First-principles data

compound, space group, functional, remark, highest-frequency Γ mode without LO–TO splitting [1/cm]
NaInF4, R-3m, DFT-LDA, without LO-TO splitting, 485